Simulation summary

Formula & Symmetry & Theory & Remark & Result \\
\hline
orthorhombic Cs-Au-Pb-Sn compound Cs$_3$AuPb$_2$Sn$_2$(2 1 0) surface & Pmmn & r²SCAN+rVV10 & perhaps lowered by a distortion & surface energy 0.30 J m⁻² \\
hexagonal TiCrAs (titanium chromium arsenide) & P-62m & PBEsol & - & D$_{calc}$ 7.11 g/cm^3; decomposition energy (negative if stable) -2 meV per atom; total DOS at the Fermi energy 0.56 per eV per atom \\
KAuTe & P63/mmc & HSE06 with spin-orbit coupling & - & HSE06 band gap reduction due to spin-orbit coupling 0.00 eV; HSE06 band gap without SOC 0.00 eV \\
monoclinic Sc-Pt-Bi compound Sc$_5$Pt$_2$Bi & C2/c & r2SCAN & - & atomic volume 21.5 A^3/atom \\
inverse spinel dimagnesium titanate & Imma & r2SCAN & - & atomic volume 10.7 A^3/atom \\
Ti3NbP5 & P21/m & r²SCAN+rVV10 & - & D$_{calc}$ 4.62 g/cm^3; decomposition energy (negative if stable) 86 meV per atom; cohesive energy per atom 5.43 eV/atom; total DOS at the Fermi energy 0.54 per eV per atom \\
cubic Ni-Zn compound NiZn$_3$ & Pm-3m & r2SCAN & - & atomic volume 12.6 A^3/atom \\
hexagonal Nb-In-Sn compound NbInSn & P6$_2$22 & r2SCAN & - & formation energy per atom -0.06 eV/atom \\